According to r2SCAN+rVV10, the reaction O-[C6H11]* + Ru(EtCp)2 → O-Ru(EtCp)* + [C6H11]EtCp (Ru(EtCp)2 = bis(ethylcyclopentadienyl)ruthenium) at a full inhibitor layer of 3-hexyne (bound by hexyne + H* → C6H11*; 2.7 per nm²) on amorphous TiO2 film surface with an areal OH density of 4.1/nm² (simulation cell cross-section 1.46 nm²) (remark: an unconfirmed saddle; one patch of a glass that a learned potential made) has a transition-state C–C separation at the reaction centre of 2.13 angstrom, a dTS(Ru–O), reacting atoms of 2.13 angstrom, a dTS(C–O), reacting atoms of 1.37 angstrom, a smallest of 5 reacting Ru–C interatomic distances at the saddle point of 2.17 angstrom and a d(Ru–C)_TS, longest of 5 reacting pairs of 2.98 angstrom.